First-principles data

## Sr2RhIrO6 [C2/m]
r²SCAN results
log moment slope with log volume: 0.08
hydrostatic bulk modulus: 164 GPa

## Mn2NbSe6 [C2/m]
r2SCAN+rVV10 results
log moment slope with log volume: 0.36
hydrostatic bulk modulus: 30.2 GPa

## Ni12MnSi3 [P4/mmm, no. 123]
r²SCAN results
log moment slope with log volume: 0.90
hydrostatic bulk modulus: 223 GPa

## A15 V3Pt [Pm-3n]
r²SCAN results
log moment slope with log volume: 5.63
hydrostatic bulk modulus: 214 GPa

## VRh2Si [Cmcm, no. 63]
r²SCAN results
log moment slope with log volume: 1.35
hydrostatic bulk modulus: 222 GPa

## CoTiSi [P-62m, no. 189]
r²SCAN results
log moment slope with log volume: 4.02
hydrostatic bulk modulus: 181 GPa

## Sr2BiNiO6 [P21/c]
r2SCAN+U results
log moment slope with log volume: 1.47
hydrostatic bulk modulus: 121 GPa

## Zn8Au6Mn [R-3, no. 148]
r²SCAN results
log moment slope with log volume: 0.24
hydrostatic bulk modulus: 107 GPa

## In2Ni8P [P4/mmm, no. 123]
r²SCAN results
log moment slope with log volume: 5.69
hydrostatic bulk modulus: 182 GPa

## SrNiTiS3 [P21/m]
r²SCAN results
log moment slope with log volume: 5.74
hydrostatic bulk modulus: 71.9 GPa

## pyrochlore Ru2Tl2O7
r²SCAN results
log moment slope with log volume: 0.43
hydrostatic bulk modulus: 172 GPa

## Sc2MoCr [P4mm]
r²SCAN results
log moment slope with log volume: 5.30
hydrostatic bulk modulus: 76.2 GPa